Simulation summary

Task: estimate the DFT-r2SCAN result for the (131) facet of Ce<sub>3</sub>GeTe<sub>2</sub> (#12).
Answer: γ<sub>surf</sub> 0.6 J/m2